formula	symmetry	case	functional	remark	result
TeH⁻ + CF3⁺ ion-pair channel of gas-phase TeH(CF3) under electron impact	-	-	B2GP-PLYP-D3(BJ)//ωB97X-D3(BJ)	not checked against measurements	thermochemical threshold energy at 0 K 9.21 eV
gaseous GeEtCl3	-	name: trichloro(ethyl)germane	ωB97M-V//ωB97X-D3(BJ)	-	Cl 3p share of the orbital emptied by vertical ionization 48 %; C 2p share of the orbital emptied by vertical ionization 36 %; H 1s share of the orbital emptied by vertical ionization 8 %; root-mean-square radius of the orbital emptied by vertical ionization 2.3 Å
Si(001)-(2×1) with all other surface sites capped by H	-	reaction PH2* + H* → PH* + H2(g) (elimination from an adsorbed fragment; the group's H leaves with the other site's H, and its P atom bonds to that site) at neighbouring atoms of two dimers in one row (Ge-PH2 and Ge-H), 2.36 nm² cell	transition-state theory on r2SCAN+rVV10	not checked against measurements; a spin crossing wasn't calculated	log10 of the rate constant of crossing the barrier in s⁻¹ (400 °C) -0.6; log10 of the rate constant of crossing the barrier in s⁻¹ (600 °C) 3.0; log10 of the rate constant of crossing the barrier in s⁻¹ (800 °C) 5.3; log10 of the rate constant of crossing the barrier in s⁻¹ (1000 °C) 6.9
GaAl7N8	Cm, no. 8	interstitial Fe, an ordered alloy	r2SCAN with HSE06 band edges	a lower state may be missing	highest stable charge 3 e; lowest stable charge -1 e
the gas-phase dissociation NHBr⁻ (in loosely held pieces) → NBr⁻ (as loosely held pieces) + H	-	-	ωB97M-V//ωB97X-D3(BJ)	not checked against measurements	dissociation energy at 0 K 3.79 eV
a Ga dangling bond (backed by three N) near the interface of SiO2 on the polar faces of GaN	-	0.7 Å into the GaN from interface 1, the Ga face, (0001), of GaN against SiO2, total charge 0, reaction: among the atoms of Ga• + HF, a step that breaks Ga-O, Ga-F, Ga-O and O-H and forms Ga-F and H-H	RPBE	one path at one site in one model; may include a change elsewhere in the stack; not checked against measurements	energy of the final state relative to the neutral dangling bond alone and HF in the gas -0.26 eV; reaction energy from separated reactants to separated products 1.09 eV
bare (0001) face of cobalt	-	reaction Mo(NMe2)4 → Mo(NMe2)3* + NMe2* (Mo(NMe2)4 = tetrakis(dimethylamido)molybdenum), 0.84 nm² cell	r2SCAN+rVV10	not checked against measurements	reaction energy (from the separated reactants to the adsorbed products) -2.98 eV
a-Al2O3 slab with 7.2 surface OH per nm²	-	reaction O-H* + HfCp2Me2 → O-Hf(C5H5)2Me* + CH4 (HfCp2Me2 = bis(cyclopentadienyl)dimethylhafnium), 1.11 nm² cell, gas at 10 Pa	transition-state theory on rev-vdW-DF2//r2SCAN+rVV10	this method missed its lab check on sticking probabilities; one patch of a glass that a learned potential made; the slab has a lower form	log10 of the reverse rate constant in s⁻¹ (250 °C) -7.7; log10 of the reaction probability per collision (250 °C) -1.3
bare (0001) face of ruthenium	-	reaction C6H17N2Si* + H2O → SiMe2(NMe2)2 + OH* at a full inhibitor layer of bis(dimethylamino)dimethylsilane (bound by SiMe2(NMe2)2 → SiC6H17N2* + ½ H2; 1.9 per nm²), 1.57 nm² cell, gas at 10 Pa	transition-state theory on optB88-vdW//r2SCAN+rVV10	r2SCAN+rVV10 missed its lab check on layers' densities and losses; the reference surface relaxed to a lower form	Arrhenius activation energy of the reaction from the adsorbed state (250 °C) 0.72 eV; log10 of the rate constant of the reaction from the adsorbed state in s⁻¹ (250 °C) 4.6; log10 of the reverse rate constant in s⁻¹ (250 °C) 5.4; Arrhenius activation energy of desorption of the gaseous product (250 °C) 0.83 eV; log10 of the rate constant of desorption of the gaseous product in s⁻¹ (250 °C) 11.9; log10 of the reaction probability per collision (250 °C) -7.5
WC-type TaN	-	Vac(Ta)-mediated Si(Ta) diffusion, path: the lowest for long-range travel within one plane	RPBE	not checked against measurements	migration barrier 3.32 eV; migration volume (positive if pressure raises the barrier) 4.5 Å³; slope of the migration barrier with tensile biaxial strain in the (001) plane -178 meV/%; slope of the migration barrier with tensile strain under uniaxial stress along [100] (minimum over orientations) -94 meV/%; slope of the migration barrier with tensile strain under uniaxial stress along [100] (maximum over orientations) -2 meV/%
bare TiN(100) slab	-	reaction AlMe2(OiPr) → AlMe2* + OiPr* (AlMe2(OiPr) = isopropoxodimethylaluminium), 1.16 nm² cell	RPBE//r2SCAN+rVV10	not checked against measurements; a structure isn't fully relaxed	reaction energy (from the separated reactants to the adsorbed products) 0.46 eV
H-covered Si(110)	-	neutral S atom on Si's site, 1.25 nm² cell	r2SCAN+rVV10	this method missed its lab check	segregation energy from the sixth atomic layer to the second atomic layer (negative if favourable) 0.12 eV; segregation energy from the sixth atomic layer to the third atomic layer (negative if favourable) 0.06 eV; segregation energy from the sixth atomic layer to the fourth atomic layer (negative if favourable) 0.00 eV; segregation energy from the sixth atomic layer to the top atomic layer, with that site's H gone to the gas as ½ H2 (negative if favourable) -1.24 eV